DFT results

We ran transition-state theory on HSE06-D3(BJ)//r2SCAN+rVV10 with a ωB97M-V cluster correction on the etch step (*Ge)2(*GeH)Ge(OH) + H2O(g) + H2O(g) → (*Ge)(*GeH)Ge(OH)2 + *GeH + H2O(g) (H2O breaking the Ge-Ge back bond, with a second H2O as the proton's relay) on Ge(100)-(2×1), with one OH and one H on each dimer, and every OH on the same side of the row (at the Ge that starts bonded to O at 1.80, Ge at 2.44, Ge at 2.45 and Ge at 2.52 Å, whose 2.45 Å bond breaks, 1.28 nm² cell) (remark: r2SCAN+rVV10 missed its lab check on barriers) and found that its log10 of the rate constant in s⁻¹ for reaction from the adsorbed state at 25 °C is -23.7, its log10 of the rate constant in s⁻¹ for reaction from the adsorbed state at 250 °C is -8.6 and its log10 of the rate constant in s⁻¹ for reaction from the adsorbed state at 600 °C is -0.5.

When the reaction O-SiHCl2* + H2O → O-SiCl2(OH)* + H2 (co-reactant's ligand exchange; following O-H* + SiHCl3 → O-SiHCl2* + HCl; the grafted Si is bonded to one O of the surface) on α-cristobalite SiO2(101) with 4.9 single silanols per nm² (1.63 nm² cell) is calculated with transition-state theory on r2SCAN+rVV10 (remark: this method missed its lab check on barriers), the log10 of the rate constant (s⁻¹) for reaction from the adsorbed state at 300 °C is 1.3 and the log10 of the rate constant (s⁻¹) for reaction from the adsorbed state at 400 °C is 2.7.

When the reaction Ga(C2H5)2* → GaH(C2H5)* + C2H4(g) (β-hydride elimination; the group's β H atom goes to the Ga atom that bore the alkyl) at the two atoms of one dimer (Ge-Ga(C2H5)2 and Ge-H) on otherwise H-covered Si(001)-2×1, with its top layer of Ge (in-plane supercell area of 2.36 nm²) is calculated with transition-state theory on HSE06-D3(BJ)//r2SCAN+rVV10 (remark: not checked against measurements; the products lie above the transition state), the log10 of the barrier-crossing rate constant (k in s⁻¹) at 400 °C is 2.1, the log10 of the barrier-crossing rate constant (k in s⁻¹) at 600 °C is 4.4, the log10 of the barrier-crossing rate constant (k in s⁻¹) at 800 °C is 5.9 and the log10 of the barrier-crossing rate constant (k in s⁻¹) at 1000 °C is 6.9.

When the reaction N-H* + Ni(iPr-amd)2 → N-Ni(iPr-amd)* + HiPr-amd (first ligand exchange; iPr-amd = N,N'-diisopropylacetamidinato) on β-Si3N4(0001) terminated with 6.0 NH2 and 6.0 NH groups per nm² (A = 1.50 nm² per surface cell) is calculated with transition-state theory on rev-vdW-DF2//r2SCAN+rVV10 (remark: r2SCAN+rVV10 missed its lab check on barriers; a higher saddle may lie on the way; a spin crossing wasn't calculated; the products lie above the transition state), the log10 of the rate constant in s⁻¹ from the adsorbed state at 100 °C is -4.7, the log10 of the rate constant in s⁻¹ from the adsorbed state at 200 °C is -0.9, the log10 of the rate constant in s⁻¹ from the adsorbed state at 300 °C is 1.5 and the log10 of the rate constant in s⁻¹ from the adsorbed state at 400 °C is 3.3.